Relaxed structures from a DFT study of a neutral Te atom on Si's site in H-covered Si(001)-2×1, strained by −1.5% in its plane

They can include metastable forms and reference structures, such as a clean host or a free molecule. Learned potentials proposed many of the starting structures, and made any amorphous part.

A slab (H48Si223Te), relaxed in r2SCAN+rVV10 with the first 64 atoms held:
272
Lattice="15.1441 0 0 0 15.1441 0 0 0 32.5" pbc="T T F"
H 1.122 1.893 6
H 2.664 1.893 6
H 4.908 1.893 6
H 6.45 1.893 6
H 8.694 1.893 6
H 10.236 1.893 6
H 12.48 1.893 6
H 14.022 1.893 6
H 1.122 5.679 6
H 2.664 5.679 6
H 4.908 5.679 6
H 6.45 5.679 6
H 8.694 5.679 6
H 10.236 5.679 6
H 12.48 5.679 6
H 14.022 5.679 6
H 1.122 9.465 6
H 2.664 9.465 6
H 4.908 9.465 6
H 6.45 9.465 6
H 8.694 9.465 6
H 10.236 9.465 6
H 12.48 9.465 6
H 14.022 9.465 6
H 1.122 13.251 6
H 2.664 13.251 6
H 4.908 13.251 6
H 6.45 13.251 6
H 8.694 13.251 6
H 10.236 13.251 6
H 12.48 13.251 6
H 14.022 13.251 6
Si 0 1.893 6.98
Si 3.786 1.893 6.98
Si 7.572 1.893 6.98
Si 11.358 1.893 6.98
Si 0 5.679 6.98
Si 3.786 5.679 6.98
Si 7.572 5.679 6.98
Si 11.358 5.679 6.98
Si 0 9.465 6.98
Si 3.786 9.465 6.98
Si 7.572 9.465 6.98
Si 11.358 9.465 6.98
Si 0 13.251 6.98
Si 3.786 13.251 6.98
Si 7.572 13.251 6.98
Si 11.358 13.251 6.98
Si 0 0 8.354
Si 3.786 0 8.354
Si 7.572 0 8.354
Si 11.358 0 8.354
Si 0 3.786 8.354
Si 3.786 3.786 8.354
Si 7.572 3.786 8.354
Si 11.358 3.786 8.354
Si 0 7.572 8.354
Si 3.786 7.572 8.354
Si 7.572 7.572 8.354
Si 11.358 7.572 8.354
Si 0 11.358 8.354
Si 3.786 11.358 8.354
Si 7.572 11.358 8.354
Si 11.358 11.358 8.354
Si 1.893 0 9.722
Si 5.679 0 9.727
Si 9.466 0 9.722
Si 13.25 0.003 9.721
Si 1.893 3.785 9.724
Si 5.679 3.784 9.729
Si 9.465 3.784 9.724
Si 13.251 3.786 9.729
Si 1.893 7.571 9.724
Si 5.679 7.571 9.729
Si 9.465 7.571 9.724
Si 13.251 7.572 9.729
Si 1.893 11.359 9.724
Si 5.679 11.359 9.729
Si 9.466 11.358 9.724
Si 13.251 11.359 9.729
Si 1.893 1.891 11.096
Si 5.68 1.89 11.106
Si 9.466 1.891 11.096
Si 13.251 1.89 11.101
Si 1.893 5.678 11.096
Si 5.679 5.677 11.106
Si 9.466 5.678 11.096
Si 13.251 5.679 11.106
Si 1.893 9.465 11.095
Si 5.679 9.465 11.105
Si 9.466 9.464 11.096
Si 13.251 9.465 11.105
Si 1.892 13.253 11.095
Si 5.679 13.253 11.104
Si 9.467 13.252 11.095
Si 13.25 13.259 11.096
Si 0.002 1.888 12.472
Si 3.781 1.889 12.475
Si 7.579 1.889 12.475
Si 11.355 1.889 12.473
Si 0.006 5.677 12.476
Si 3.781 5.676 12.474
Si 7.579 5.675 12.474
Si 11.352 5.677 12.477
Si 0.005 9.464 12.475
Si 3.78 9.465 12.474
Si 7.578 9.464 12.473
Si 11.354 9.464 12.476
Si -0.001 13.26 12.467
Si 3.78 13.254 12.473
Si 7.579 13.254 12.473
Si 11.357 13.258 12.47
Si 0.005 3.778 13.843
Si 3.776 3.781 13.847
Si 7.585 3.781 13.847
Si 11.354 3.78 13.846
Si 3.775 7.57 13.846
Si 7.584 7.57 13.845
Si 3.773 11.361 13.842
Si 7.584 11.361 13.841
Si 11.357 11.365 13.839
Si 15.142 11.367 13.833
Si 0.012 0 13.853
Si 3.778 -0.001 13.854
Si 11.348 0.001 13.854
Si 0.011 7.57 13.851
Si 11.348 7.57 13.852
Si 7.583 15.142 13.854
Si 5.681 -0.001 15.21
Si 1.888 3.773 15.234
Si 5.681 3.776 15.201
Si 9.471 3.773 15.238
Si 13.252 3.781 15.207
Si 1.896 7.57 15.246
Si 5.68 7.568 15.198
Si 9.463 7.568 15.246
Si 13.252 7.567 15.208
Si 1.878 11.375 15.219
Si 5.68 11.366 15.192
Si 9.474 11.37 15.224
Si 13.251 11.353 15.204
Si 13.252 15.141 15.207
Si 1.897 0.001 15.251
Si 9.464 0 15.252
Si 1.902 1.894 16.64
Si 5.682 1.892 16.582
Si 9.462 1.891 16.641
Si 13.254 1.89 16.577
Si 1.882 5.664 16.618
Si 5.681 5.67 16.563
Si 9.479 5.665 16.621
Si 13.254 5.672 16.578
Si 1.872 9.486 16.599
Si 5.68 9.47 16.55
Si 9.481 9.478 16.606
Si 13.251 9.459 16.576
Si 1.898 13.25 16.629
Si 5.681 13.247 16.577
Si 9.463 13.246 16.631
Si 13.254 13.245 16.572
Si 3.809 5.632 17.943
Si 7.55 5.63 17.949
Si 3.798 9.524 17.915
Si 7.554 9.512 17.931
Si 3.827 1.897 17.994
Si 7.538 1.892 17.994
Si 11.389 1.886 17.981
Si 15.12 1.888 17.98
Si 11.39 5.666 17.983
Si 15.118 5.669 17.983
Si 11.385 9.454 17.98
Si 15.117 9.456 17.978
Si 11.389 13.24 17.974
Si 15.119 13.241 17.974
Si 3.82 13.256 17.983
Si 7.541 13.251 17.985
Si 3.61 7.594 19.138
Si 7.733 7.582 19.172
Si 11.402 15.132 19.348
Si 15.108 15.133 19.347
Si 3.843 0 19.369
Si 3.848 3.786 19.381
Si 7.521 3.781 19.381
Si 11.406 3.776 19.362
Si 15.106 3.778 19.36
Si 11.407 7.558 19.358
Si 15.096 7.561 19.358
Si 11.407 11.347 19.351
Si 15.102 11.348 19.351
Si 3.835 11.361 19.357
Si 7.531 11.358 19.362
Si 7.523 15.139 19.369
Si 1.895 11.347 20.637
Si 9.472 11.344 20.64
Si 1.898 15.136 20.64
Si 9.469 15.133 20.641
Si 1.9 3.776 20.65
Si 9.47 3.772 20.653
Si 9.488 7.549 20.672
Si 1.875 7.556 20.66
Si 13.257 3.772 20.821
Si 13.252 7.559 20.819
Si 13.255 11.344 20.815
Si 5.682 11.354 20.829
Si 13.256 15.124 20.799
Si 5.686 3.746 20.874
Te 5.669 7.494 20.869
Si 5.684 15.131 20.851
Si 1.898 1.88 21.989
Si 9.473 1.876 21.991
Si 1.917 5.659 22.007
Si 9.46 5.65 22.017
Si 1.905 9.457 21.987
Si 9.469 9.455 21.991
Si 1.896 13.239 21.977
Si 9.47 13.236 21.98
Si 13.258 1.863 22.207
Si 13.259 5.668 22.225
Si 13.257 9.45 22.221
Si 13.256 13.239 22.213
Si 5.687 1.873 22.287
Si 5.682 13.23 22.254
Si 5.69 9.632 22.427
Si 5.695 5.353 22.582
Si 0.09 1.865 23.474
Si 3.67 1.883 23.519
Si 7.703 1.88 23.522
Si 11.282 1.86 23.475
Si 0.101 5.661 23.491
Si 11.278 5.653 23.499
Si 0.103 9.449 23.484
Si 11.271 9.447 23.488
Si 0.097 13.237 23.474
Si 3.676 13.229 23.496
Si 7.69 13.226 23.498
Si 11.271 13.234 23.474
Si 3.637 5.622 23.605
Si 7.744 5.615 23.617
Si 7.727 9.447 23.554
Si 3.647 9.452 23.55
Si 0.614 3.75 24.749
Si 0.663 7.557 24.748
Si 0.658 11.349 24.733
Si 10.712 11.347 24.736
Si 0.678 15.123 24.727
Si 3.076 15.121 24.738
Si 8.293 15.116 24.74
Si 10.692 15.119 24.729
Si 3.002 3.726 24.809
Si 8.377 3.719 24.819
Si 10.765 3.74 24.755
Si 3.062 7.554 24.79
Si 8.316 7.551 24.796
Si 10.715 7.553 24.751
Si 3.053 11.361 24.764
Si 8.316 11.358 24.767
H 11.393 3.733 26.11
H 15.132 3.752 26.105
H 0.071 7.571 26.119
H 11.309 7.568 26.122
H 11.298 11.35 26.109
H 0.073 11.352 26.107
H 3.612 11.362 26.148
H 0.105 15.122 26.106
H 3.629 15.112 26.125
H 7.741 15.112 26.127
H 11.265 15.114 26.107
H 3.554 3.713 26.196
H 7.824 3.703 26.205
H 3.611 7.582 26.178
H 7.77 7.584 26.185
H 7.758 11.363 26.151

A slab (H48Si223Te), relaxed in r2SCAN+rVV10 with the first 64 atoms held:
272
Lattice="15.1441 0 0 0 15.1441 0 0 0 32.5" pbc="T T F"
H 1.122 1.893 6
H 2.664 1.893 6
H 4.908 1.893 6
H 6.45 1.893 6
H 8.694 1.893 6
H 10.236 1.893 6
H 12.48 1.893 6
H 14.022 1.893 6
H 1.122 5.679 6
H 2.664 5.679 6
H 4.908 5.679 6
H 6.45 5.679 6
H 8.694 5.679 6
H 10.236 5.679 6
H 12.48 5.679 6
H 14.022 5.679 6
H 1.122 9.465 6
H 2.664 9.465 6
H 4.908 9.465 6
H 6.45 9.465 6
H 8.694 9.465 6
H 10.236 9.465 6
H 12.48 9.465 6
H 14.022 9.465 6
H 1.122 13.251 6
H 2.664 13.251 6
H 4.908 13.251 6
H 6.45 13.251 6
H 8.694 13.251 6
H 10.236 13.251 6
H 12.48 13.251 6
H 14.022 13.251 6
Si 0 1.893 6.98
Si 3.786 1.893 6.98
Si 7.572 1.893 6.98
Si 11.358 1.893 6.98
Si 0 5.679 6.98
Si 3.786 5.679 6.98
Si 7.572 5.679 6.98
Si 11.358 5.679 6.98
Si 0 9.465 6.98
Si 3.786 9.465 6.98
Si 7.572 9.465 6.98
Si 11.358 9.465 6.98
Si 0 13.251 6.98
Si 3.786 13.251 6.98
Si 7.572 13.251 6.98
Si 11.358 13.251 6.98
Si 0 0 8.354
Si 3.786 0 8.354
Si 7.572 0 8.354
Si 11.358 0 8.354
Si 0 3.786 8.354
Si 3.786 3.786 8.354
Si 7.572 3.786 8.354
Si 11.358 3.786 8.354
Si 0 7.572 8.354
Si 3.786 7.572 8.354
Si 7.572 7.572 8.354
Si 11.358 7.572 8.354
Si 0 11.358 8.354
Si 3.786 11.358 8.354
Si 7.572 11.358 8.354
Si 11.358 11.358 8.354
Si 1.893 0 9.716
Si 5.678 0.001 9.727
Si 9.465 0 9.721
Si 13.252 -0.001 9.727
Si 1.893 3.786 9.723
Si 5.679 3.786 9.729
Si 9.465 3.785 9.723
Si 13.251 3.785 9.729
Si 1.893 7.572 9.722
Si 5.679 7.572 9.73
Si 9.465 7.572 9.724
Si 13.251 7.572 9.73
Si 1.893 11.358 9.723
Si 5.679 11.359 9.729
Si 9.465 11.359 9.723
Si 13.251 11.358 9.729
Si 1.894 1.889 11.088
Si 5.678 1.893 11.105
Si 9.465 1.892 11.094
Si 13.253 1.891 11.105
Si 1.893 5.68 11.094
Si 5.678 5.679 11.107
Si 9.465 5.679 11.095
Si 13.252 5.679 11.107
Si 1.893 9.465 11.095
Si 5.678 9.465 11.107
Si 9.465 9.466 11.095
Si 13.251 9.465 11.107
Si 1.892 13.254 11.089
Si 5.678 13.253 11.105
Si 9.464 13.253 11.094
Si 13.251 13.251 11.106
Si 0.012 1.889 12.47
Si 3.776 1.89 12.472
Si 7.578 1.892 12.474
Si 11.353 1.89 12.473
Si 0.008 5.68 12.475
Si 3.778 5.68 12.476
Si 7.579 5.68 12.475
Si 11.351 5.678 12.474
Si 0.008 9.465 12.476
Si 3.778 9.465 12.476
Si 7.579 9.466 12.475
Si 11.351 9.465 12.475
Si 0.01 13.255 12.471
Si 3.775 13.255 12.471
Si 7.577 13.254 12.474
Si 11.351 13.253 12.475
Si 0.012 0 13.85
Si 3.773 0 13.85
Si 0.021 3.781 13.84
Si 3.769 3.782 13.842
Si 7.583 3.784 13.844
Si 11.35 3.783 13.843
Si 7.582 7.573 13.848
Si 11.348 7.572 13.847
Si 0.017 11.363 13.842
Si 3.766 11.363 13.842
Si 7.58 11.362 13.845
Si 11.346 11.36 13.845
Si 7.582 0.001 13.85
Si 11.346 0 13.85
Si 0.011 7.573 13.852
Si 3.773 7.573 13.852
Si 1.892 0.001 15.248
Si 5.677 0.002 15.202
Si 9.464 0 15.246
Si 13.251 0 15.202
Si 1.894 3.786 15.249
Si 5.673 3.778 15.187
Si 9.468 3.782 15.238
Si 13.261 3.775 15.184
Si 5.68 7.574 15.203
Si 9.465 7.572 15.246
Si 13.249 7.573 15.203
Si 1.891 11.36 15.249
Si 5.67 11.37 15.189
Si 9.462 11.363 15.242
Si 13.256 11.369 15.187
Si 1.892 7.573 15.254
Si 1.892 1.894 16.634
Si 5.676 1.895 16.568
Si 9.465 1.896 16.632
Si 13.255 1.893 16.567
Si 1.895 5.679 16.639
Si 5.664 5.671 16.555
Si 9.467 5.674 16.626
Si 13.27 5.667 16.552
Si 1.889 9.469 16.639
Si 5.659 9.478 16.555
Si 9.461 9.47 16.629
Si 13.265 9.477 16.555
Si 1.891 13.252 16.635
Si 5.673 13.255 16.57
Si 9.463 13.25 16.634
Si 13.251 13.252 16.569
Si 7.531 5.64 17.945
Si 11.405 5.637 17.94
Si 7.524 9.507 17.945
Si 11.4 9.508 17.944
Si 3.818 1.896 17.979
Si 7.538 1.891 17.974
Si 11.393 1.891 17.972
Si 15.111 1.893 17.979
Si 3.822 5.683 17.984
Si 15.111 5.676 17.982
Si 3.816 9.474 17.984
Si 15.106 9.467 17.984
Si 3.816 13.256 17.981
Si 7.535 13.255 17.974
Si 11.389 13.255 17.976
Si 15.109 13.252 17.98
Si 7.253 7.572 19.19
Si 11.687 7.569 19.177
Si 3.831 0.004 19.356
Si 7.519 0.002 19.354
Si 11.407 0.002 19.353
Si 15.094 0.001 19.356
Si 3.829 3.789 19.356
Si 7.511 3.778 19.354
Si 11.418 3.78 19.353
Si 15.101 3.784 19.356
Si 3.824 7.58 19.357
Si 15.103 7.571 19.356
Si 3.826 11.365 19.359
Si 7.508 11.366 19.356
Si 11.413 11.367 19.357
Si 15.096 11.36 19.358
Si 1.891 0.003 20.638
Si 9.463 0.007 20.627
Si 1.893 3.787 20.642
Si 9.465 3.752 20.607
Si 1.891 7.575 20.649
Te 9.468 7.589 20.629
Si 1.888 11.363 20.644
Si 9.459 11.405 20.613
Si 5.677 0.003 20.825
Si 13.249 0.003 20.824
Si 5.671 3.785 20.828
Si 13.257 3.785 20.828
Si 5.669 11.367 20.832
Si 13.254 11.365 20.831
Si 5.631 7.581 20.869
Si 13.297 7.574 20.867
Si 1.892 1.894 21.981
Si 9.465 1.891 21.983
Si 1.893 5.68 21.983
Si 1.887 9.471 21.985
Si 1.889 13.256 21.982
Si 9.461 13.269 21.983
Si 9.463 5.47 22.135
Si 5.674 1.894 22.238
Si 13.253 1.894 22.238
Si 5.661 5.671 22.249
Si 9.452 9.701 22.157
Si 5.673 13.259 22.241
Si 13.25 13.258 22.239
Si 13.263 5.668 22.252
Si 5.661 9.485 22.259
Si 13.26 9.481 22.253
Si 0.104 1.896 23.491
Si 3.68 1.893 23.492
Si 7.673 1.903 23.487
Si 11.254 1.898 23.487
Si 0.112 5.678 23.502
Si 3.671 5.678 23.503
Si 7.63 5.672 23.546
Si 0.108 9.473 23.504
Si 3.665 9.473 23.504
Si 0.1 13.258 23.492
Si 3.676 13.255 23.492
Si 7.673 13.258 23.488
Si 11.251 13.253 23.489
Si 11.295 5.665 23.551
Si 7.622 9.497 23.569
Si 11.292 9.489 23.556
Si 0.69 0.005 24.737
Si 3.089 0.003 24.738
Si 8.264 0.009 24.729
Si 10.662 0.005 24.729
Si 0.694 3.783 24.744
Si 3.092 3.78 24.744
Si 0.69 7.576 24.744
Si 3.089 7.575 24.744
Si 10.659 7.575 24.75
Si 0.686 11.371 24.744
Si 3.084 11.369 24.746
Si 8.258 3.773 24.772
Si 10.661 3.767 24.771
Si 8.261 7.579 24.753
Si 8.26 11.397 24.786
Si 10.665 11.388 24.781
H 0.128 0.009 26.12
H 3.651 0 26.121
H 7.704 0.01 26.113
H 11.222 0.007 26.113
H 0.127 3.784 26.125
H 3.659 3.777 26.125
H 0.127 7.573 26.127
H 3.652 7.574 26.127
H 7.722 7.565 26.145
H 11.202 7.566 26.141
H 0.119 11.374 26.125
H 3.651 11.368 26.127
H 7.692 3.746 26.155
H 11.224 3.734 26.154
H 11.234 11.424 26.163
H 7.697 11.455 26.169

A slab (H48Si223Te), relaxed in r2SCAN+rVV10 with the first 64 atoms held:
272
Lattice="15.1441 0 0 0 15.1441 0 0 0 32.5" pbc="T T F"
H 1.122 1.893 6
H 2.664 1.893 6
H 4.908 1.893 6
H 6.45 1.893 6
H 8.694 1.893 6
H 10.236 1.893 6
H 12.48 1.893 6
H 14.022 1.893 6
H 1.122 5.679 6
H 2.664 5.679 6
H 4.908 5.679 6
H 6.45 5.679 6
H 8.694 5.679 6
H 10.236 5.679 6
H 12.48 5.679 6
H 14.022 5.679 6
H 1.122 9.465 6
H 2.664 9.465 6
H 4.908 9.465 6
H 6.45 9.465 6
H 8.694 9.465 6
H 10.236 9.465 6
H 12.48 9.465 6
H 14.022 9.465 6
H 1.122 13.251 6
H 2.664 13.251 6
H 4.908 13.251 6
H 6.45 13.251 6
H 8.694 13.251 6
H 10.236 13.251 6
H 12.48 13.251 6
H 14.022 13.251 6
Si 0 1.893 6.98
Si 3.786 1.893 6.98
Si 7.572 1.893 6.98
Si 11.358 1.893 6.98
Si 0 5.679 6.98
Si 3.786 5.679 6.98
Si 7.572 5.679 6.98
Si 11.358 5.679 6.98
Si 0 9.465 6.98
Si 3.786 9.465 6.98
Si 7.572 9.465 6.98
Si 11.358 9.465 6.98
Si 0 13.251 6.98
Si 3.786 13.251 6.98
Si 7.572 13.251 6.98
Si 11.358 13.251 6.98
Si 0 0 8.354
Si 3.786 0 8.354
Si 7.572 0 8.354
Si 11.358 0 8.354
Si 0 3.786 8.354
Si 3.786 3.786 8.354
Si 7.572 3.786 8.354
Si 11.358 3.786 8.354
Si 0 7.572 8.354
Si 3.786 7.572 8.354
Si 7.572 7.572 8.354
Si 11.358 7.572 8.354
Si 0 11.358 8.354
Si 3.786 11.358 8.354
Si 7.572 11.358 8.354
Si 11.358 11.358 8.354
Si 1.892 -0.001 9.723
Si 1.892 3.787 9.725
Si 5.679 3.786 9.729
Si 9.465 3.785 9.724
Si 13.252 3.786 9.73
Si 1.893 7.573 9.725
Si 5.679 7.574 9.729
Si 9.465 7.574 9.724
Si 13.252 7.573 9.73
Si 1.891 11.361 9.723
Si 5.678 11.361 9.73
Si 9.464 11.361 9.724
Si 13.254 11.363 9.726
Si 5.678 15.143 9.729
Si 9.465 15.142 9.723
Si 13.255 15.138 9.725
Si 1.889 1.891 11.093
Si 5.677 1.891 11.103
Si 9.468 1.89 11.091
Si 13.263 1.885 11.094
Si 1.89 5.681 11.098
Si 5.676 5.68 11.104
Si 9.466 5.679 11.092
Si 13.25 5.68 11.107
Si 1.887 9.469 11.093
Si 5.675 9.469 11.104
Si 9.464 9.469 11.092
Si 13.258 9.472 11.097
Si 1.889 13.252 11.098
Si 5.675 13.253 11.109
Si 9.461 13.251 11.098
Si 13.248 13.251 11.109
Si 0.007 1.894 12.479
Si 3.774 1.887 12.468
Si 7.578 1.886 12.467
Si 11.367 1.876 12.452
Si 0.003 5.682 12.482
Si 3.779 5.682 12.477
Si 7.577 5.681 12.471
Si 11.35 5.68 12.476
Si 0.004 9.47 12.479
Si 3.772 9.477 12.471
Si 7.574 9.474 12.471
Si 11.36 9.481 12.457
Si 0.003 13.254 12.479
Si 3.774 13.254 12.479
Si 7.573 13.253 12.478
Si 11.348 13.251 12.478
Si 3.76 3.782 13.843
Si 7.579 3.781 13.837
Si 11.37 3.765 13.823
Si 3.756 7.582 13.844
Si 7.577 7.578 13.843
Si 11.363 7.591 13.83
Si 0.005 0.003 13.856
Si 3.766 0.003 13.855
Si 7.576 0.003 13.856
Si 11.345 -0.001 13.851
Si 0.01 3.787 13.858
Si 0.006 7.578 13.858
Si 0.003 11.362 13.857
Si 3.764 11.363 13.857
Si 7.573 11.36 13.857
Si 11.341 11.359 13.855
Si 5.67 0 15.209
Si 13.245 0.003 15.21
Si 9.483 3.727 15.19
Si 5.673 3.752 15.182
Si 13.248 3.787 15.21
Si 5.669 7.616 15.182
Si 9.479 7.623 15.202
Si 13.245 7.58 15.212
Si 5.668 11.366 15.211
Si 13.243 11.363 15.211
Si 9.46 15.14 15.248
Si 1.885 0.005 15.257
Si 1.891 3.792 15.26
Si 1.887 7.582 15.26
Si 1.883 11.366 15.258
Si 9.455 11.36 15.252
Si 5.47 5.683 16.442
Si 9.739 5.667 16.397
Si 1.879 1.899 16.643
Si 5.656 1.888 16.583
Si 9.46 1.886 16.634
Si 13.244 1.896 16.577
Si 1.881 5.688 16.643
Si 13.261 5.684 16.574
Si 1.876 9.475 16.646
Si 5.655 9.478 16.584
Si 9.452 9.472 16.641
Si 13.241 9.471 16.579
Si 1.881 13.258 16.645
Si 5.665 13.257 16.584
Si 9.453 13.252 16.639
Si 13.24 13.256 16.58
Si 3.798 1.898 17.995
Si 7.527 1.865 17.97
Si 11.381 1.896 17.982
Si 15.099 1.899 17.991
Si 3.776 5.694 18.026
Te 7.568 5.703 17.997
Si 11.423 5.686 17.997
Si 15.107 5.687 18
Si 3.797 9.481 17.998
Si 7.519 9.512 17.98
Si 11.377 9.476 17.985
Si 15.096 9.473 17.994
Si 3.804 13.261 17.993
Si 7.528 13.26 17.986
Si 11.377 13.258 17.983
Si 15.099 13.258 17.991
Si 3.814 0.008 19.373
Si 7.507 0.001 19.376
Si 11.389 0.006 19.361
Si 15.081 0.008 19.368
Si 3.805 3.788 19.376
Si 11.391 3.788 19.362
Si 15.081 3.791 19.369
Si 3.802 7.597 19.385
Si 11.385 7.586 19.363
Si 15.075 7.583 19.372
Si 3.811 11.373 19.376
Si 7.502 11.379 19.381
Si 11.386 11.368 19.364
Si 15.079 11.366 19.369
Si 7.493 3.574 19.541
Si 7.48 7.832 19.578
Si 9.452 0.011 20.647
Si 1.873 0.011 20.655
Si 1.869 3.795 20.663
Si 9.484 3.788 20.686
Si 1.862 7.591 20.668
Si 9.481 7.598 20.694
Si 1.871 11.37 20.657
Si 9.449 11.366 20.65
Si 5.657 0.014 20.843
Si 13.231 0.01 20.829
Si 13.231 3.794 20.834
Si 13.225 7.582 20.835
Si 5.653 11.37 20.847
Si 13.229 11.367 20.83
Si 5.611 3.789 20.888
Si 5.598 7.609 20.907
Si 1.875 1.901 22.004
Si 9.453 1.888 22.013
Si 1.869 5.692 22.002
Si 9.439 5.69 22.008
Si 1.87 9.485 22.012
Si 9.458 9.496 22.023
Si 1.866 13.263 21.998
Si 9.442 13.262 21.989
Si 13.229 1.9 22.242
Si 13.226 5.689 22.241
Si 13.227 9.478 22.245
Si 13.223 13.262 22.235
Si 5.642 1.889 22.28
Si 5.643 5.694 22.28
Si 5.633 9.503 22.296
Si 5.647 13.265 22.256
Si 0.076 1.906 23.501
Si 3.646 1.896 23.536
Si 7.654 1.905 23.511
Si 11.245 1.897 23.517
Si 0.072 5.693 23.503
Si 3.644 5.693 23.528
Si 7.65 5.694 23.517
Si 11.237 5.689 23.506
Si 0.071 9.484 23.507
Si 3.639 9.495 23.548
Si 7.654 9.483 23.516
Si 11.249 9.486 23.529
Si 0.066 13.268 23.495
Si 3.647 13.263 23.514
Si 7.652 13.264 23.498
Si 11.232 13.263 23.495
Si 0.648 0.01 24.747
Si 8.247 0.009 24.747
Si 0.655 3.799 24.748
Si 10.647 3.795 24.75
Si 0.651 7.587 24.75
Si 3.044 0.002 24.766
Si 10.647 0.003 24.751
Si 3.052 3.796 24.765
Si 8.247 3.797 24.754
Si 3.048 7.588 24.769
Si 8.249 7.589 24.755
Si 10.649 7.583 24.752
Si 0.638 11.383 24.754
Si 3.033 11.388 24.776
Si 8.25 11.379 24.753
Si 10.651 11.382 24.759
H 0.074 0.012 26.125
H 7.684 0.006 26.13
H 0.086 3.798 26.128
H 7.687 3.801 26.137
H 11.206 3.801 26.134
H 0.082 7.584 26.13
H 7.69 7.583 26.139
H 11.205 7.566 26.137
H 0.057 11.391 26.129
H 7.687 11.389 26.135
H 11.208 11.407 26.144
H 11.205 15.131 26.136
H 3.604 3.801 26.152
H 3.598 7.577 26.156
H 3.588 11.398 26.161
H 3.599 15.136 26.151
